Calculated properties

Ni₂UGe₂ in I4/mmm, biaxially strained by +3% in the (100) plane
functional: PET-OMat-S (machine-learned potential)
E(ε) − E(0): 14.11 meV/atom
direction-averaged in-plane stress σ_ip (positive for tension): 4.636 GPa

Ni₃Ba in R3̄m, biaxially strained by +3% in the (0001) plane
functional: AM05
mean density of states in a window of roughly ±0.2 eV centred on E_F: 1.206 states/eV per atom
⟨v_F⟩: 2.215 10⁵ m/s